Calculated properties

Within LDA, (Zn, Sn) co-doped layered hexagonal GaN with 4.17% Zn and 4.17% Sn on the cation sites, layers held flat (relaxed lattice parameters and positions (zero stress), one Ga44Zn2Sn2N48 SQS, no configurational averaging) (remark: not checked against measurements) is found to have a total energy difference with respect to the wurtzite phase of 459.9 meV per formula unit.
zinc blende ZnO with Co on 8.33% of the cation sites (stress-free, one quasi-random Zn44Co4O48 cell) was studied in r2SCAN+rVV10 (remark: not checked against measurements; a structure has almost no gap, so the k-mesh may be too coarse; an electronic state is unsure), where its total energy difference with respect to the wurtzite phase equals 16.2 meV per formula unit.
Within HSE06 on r2SCAN+rVV10 geometries, indium and yttrium co-doped zinc blende AlN, 4.17 at.% In and 4.17 at.% Y on the cation sublattice (relaxed lattice parameters and positions (zero stress), one Al44In2Y2N48 SQS, no configurational averaging) (remark: not checked against measurements) is found to have a total energy difference with respect to the wurtzite phase of 55.1 meV per formula unit.
Within HSE06 on r2SCAN+rVV10 geometries, calcium and titanium co-doped zinc blende Al0.75Sc0.25N, 8.33 at.% Ca and 8.33 at.% Ti on the cation sublattice (relaxed lattice parameters and positions (zero stress), one Al28Sc12Ti4Ca4N48 SQS, no configurational averaging) (remark: not checked against measurements) is found to have a total energy difference with respect to the wurtzite phase of 127.5 meV per formula unit.
(Ca, Si)-codoped Al0.75Sc0.25N in the rocksalt structure (4.17% and 4.17% of cation sites, respectively) (relaxed lattice parameters and positions (zero stress), one Al32Sc12Si2Ca2N48 SQS, no configurational averaging) was studied in PBEsol (remark: the same calculation in r2SCAN+rVV10 missed its lab check), where its total energy difference with respect to the wurtzite phase equals 115.7 meV per formula unit.
calcium and tin co-doped zinc blende AlN, 8.33 at.% Ca and 8.33 at.% Sn on the cation sublattice (relaxed lattice parameters and positions (zero stress), one Al40Ca4Sn4N48 SQS, no configurational averaging) was studied in r2SCAN+rVV10 (remark: not checked against measurements), where its total energy difference with respect to the wurtzite phase equals 36.9 meV per formula unit.
Within r2SCAN+rVV10, rock salt Al0.67Sc0.33N with As on 2.08% of the anion sites (relaxed lattice parameters and positions (zero stress), one Al32Sc16N47As SQS, no configurational averaging) (remark: this method missed its lab check) is found to have a total energy difference with respect to the wurtzite phase of 162.5 meV per formula unit.
Within r2SCAN+rVV10, layered hexagonal (held flat) AlN with C on 4.17% of the anion sites and O on 4.17% of the anion sites (stress-free, Al48C2N44O2 cell) (remark: not checked against measurements) is found to have a total energy difference with respect to the wurtzite phase of 203.2 meV per formula unit.
Within r2SCAN+rVV10, (Li, In) co-doped layered hexagonal ZnO with 25% Li and 25% In on the cation sites, layers held flat (relaxed lattice parameters and positions (zero stress), one Zn24Li12In12O48 SQS, no configurational averaging) (remark: not checked against measurements) is found to have a total energy difference with respect to the wurtzite phase of 37.1 meV per formula unit.
Within r2SCAN, cation-anion co-doped bulk AlN in the graphite-like hexagonal phase (sheets held planar, Ca replacing 2.08% of cations and O replacing 2.08% of anions) (relaxed lattice parameters and positions (zero stress), one Al47CaN47O SQS, no configurational averaging) (remark: not checked against measurements) is found to have a total energy difference with respect to the wurtzite phase of 224.0 meV per formula unit.
(Sr, Sn)-codoped GaN in the rocksalt structure (4.17% and 4.17% of cation sites, respectively) (relaxed lattice parameters and positions (zero stress), one Ga44Sr2Sn2N48 SQS, no configurational averaging) was studied in HSE06 on r2SCAN+rVV10 geometries (remark: the same calculation in r2SCAN+rVV10 missed its lab check), where its total energy difference with respect to the wurtzite phase equals 872.5 meV per formula unit.
Within LDA, layered hexagonal (held flat) AlN with Mg on 25% of the cation sites and Zr on 25% of the cation sites, with the dopants filling whole columns along c (Al24Mg12Zr12N48 cell at its equilibrium lattice parameters) (remark: not checked against measurements) is found to have a total energy difference with respect to the wurtzite phase of 35.7 meV per formula unit.
(Li, Si) co-doped layered hexagonal GaN with 8.33% Li and 16.7% Si on the cation sites, layers held flat (relaxed lattice parameters and positions (zero stress), one Ga36Si8Li4N48 SQS, no configurational averaging) was studied in r2SCAN+rVV10 (remark: not checked against measurements), where its total energy difference with respect to the wurtzite phase equals 478.1 meV per formula unit.
Within PBEsol, layered hexagonal (held flat) Al0.75Sc0.25N with Mg on 4.17% of the cation sites and Zr on 4.17% of the cation sites (stress-free, one quasi-random Al32Sc12Zr2Mg2N48 cell) (remark: not checked against measurements) is found to have a total energy difference with respect to the wurtzite phase of 48.5 meV per formula unit.
Within PBEsol, zincblende Al0.67Sc0.33N containing substitutional Hf (4.17 at.%, cation basis) and C (4.17 at.%, anion basis) (relaxed lattice parameters and positions (zero stress), one Al30Sc16Hf2C2N46 SQS, no configurational averaging) (remark: not checked against measurements) is found to have a total energy difference with respect to the wurtzite phase of 123.0 meV per formula unit.
Within r2SCAN+rVV10, rock salt AlN with Zn on 12.5% of the cation sites and W on 4.17% of the cation sites (stress-free, one quasi-random Al40Zn6W2N48 cell) (remark: this method missed its lab check) is found to have a total energy difference with respect to the wurtzite phase of 297.5 meV per formula unit.
Within r2SCAN+rVV10, (Ca, Si)-codoped Al0.67Sc0.33N in the rocksalt structure (8.33% and 8.33% of cation sites, respectively) (relaxed lattice parameters and positions (zero stress), one Al24Sc16Si4Ca4N48 SQS, no configurational averaging) (remark: this method missed its lab check) is found to have a total energy difference with respect to the wurtzite phase of 174.0 meV per formula unit.
Within r2SCAN+rVV10, (Zn, W) co-doped layered hexagonal GaN with 37.5% Zn and 12.5% W on the cation sites, layers held flat (relaxed lattice parameters and positions (zero stress), one Ga24Zn18W6N48 SQS, no configurational averaging) (remark: not checked against measurements; a structure has almost no gap, so the k-mesh may be too coarse; an electronic state is unsure) is found to have a total energy difference with respect to the wurtzite phase of 213.7 meV per formula unit.